NbTiSi2 in Pmmm; PBE (remark: without LO-TO splitting); highest phonon wavenumber at q = 0 (without LO–TO splitting) 389 cm^-1
In7P5As2 in R3m, under biaxial strain of +1% in the (0001) plane; PBE+D3(BJ) (remark: doubtful: so small a gap may close between the k-points); calculated energy gap 0.02 eV
B2 CoAl in Pm-3m; PBE; atomic volume 11.6 A^3/atom
SmLaRh2Cu2 in Imm2; PET-OMat-S (machine-learned potential) (remark: without LO-TO splitting); highest phonon wavenumber at q = 0 (without LO–TO splitting) 253 cm^-1
NiS in Fm-3m, +1% (001) biaxial strain, out-of-plane dimension fixed; WC (remark: doubtful: it includes the strain energy of another functional's geometry); strain energy per atom 1.585 meV atom⁻¹
In3GaNAs3 in Pm; PET-OMAD-S (machine-learned potential); formation energy from the elements -0.10 eV per atom
Sc2BN3 in C2/m; PET-OMAD-S (machine-learned potential); atomic volume 10.1 A^3/atom
ZrHfO4 in P-4m2, at 6 GPa; r2SCAN (remark: doubtful); mh* (harmonic average over directions) 1.198 m0